## La$_2$SiO$_4$CN$_2$ in P$\bar{1}$
r2SCAN meta-GGA results
electronic permittivity: 3.76
ionic permittivity: 9.89
refractive index: 1.94
birefringence: 0.257
reflectance below the gap: 0.102
electronic polarisability: 16.1 Å³ per formula unit

## In$_2$Ir$_4$EuGe$_4$ in I$\bar{4}$2m
PBEsol+U results
electronic permittivity: 22.4
ionic permittivity: 16.0
refractive index: 4.73
birefringence: 0.439
reflectance below the gap: 0.424
electronic polarisability: 43.6 Å³ per formula unit

## Fe$_4$DyBaO$_7$ in P1
HSE06 hybrid DFT results
electronic permittivity: 4.39
refractive index: 2.09
birefringence: 0.129
reflectance below the gap: 0.125
electronic polarisability: 22.8 Å³ per formula unit

## InSbS$_3$ in C2/m
r2SCAN and r2SCAN+rVV10 results
remark: has imaginary modes
electronic permittivity: 8.26
refractive index: 2.87
birefringence: 0.599
reflectance below the gap: 0.234
electronic polarisability: 20.6 Å³ per formula unit
highest polar longitudinal frequency: 324 cm-1